monoclinic hafnium oxide, pair made of W incorporated on the Hf sublattice and a vacant O site, charge -2, spin 1, on the O site with 3 Hf at a mean 2.08 Å, about C1 symmetry, nucleus: Hf with 7 O at 2.05 to 2.26 Å, 3.73 Å from the atom with the most spin; HSE06 (remark: hardly checked against measurements for such a metal; the ground state is unsure; the isotropic part lacks core polarization); principal ¹⁷⁷Hf hyperfine value (smallest in size) 5.05 MHz; principal ¹⁷⁷Hf hyperfine value (middle in size) 5.28 MHz; principal ¹⁷⁷Hf hyperfine value (largest in size) 6.00 MHz